Calculated properties

Task: estimate the HSE06 on r2SCAN geometries result for an O atom (neighbours Ga at 1.86 Å (which has 4 O), Zn at 1.95 Å (4 O), In at 2.09 Å (3 O); 3.37 Å from the defect) at an O vacancy holding one H (charge 0; as H on metal; the missing O was bonded to 2 In and 1 Ga; nearest metals Ga at 1.6 Å, In at 2.3 Å, In at 3.2 Å, Ga at 3.3 Å and In at 3.6 Å) in low-density amorphous InGaZnO4 (4.75 g/cm³) (remark: a learned potential made the glass; this form is never the stable one in HSE06).
Answer: s-orbital spin population in the atom's PAW sphere 0.013 electrons and p contribution to the atom's net spin in its projector augmented-wave (PAW) sphere 0.062 electrons